Computed values

## tetragonal NdIr4B4 (space group P4_2/n, #86), (100) surface
RPBE results
E_ads(C) from RPBE: 2.52 eV

## TiNiSi-type MnCoGe, (101) surface, slab: large
RPBE results
E_ads(C) from RPBE: 1.92 eV
E_ads(O) from RPBE: -0.27 eV
RPBE adsorption energy of C relative to that of O: 2.18 eV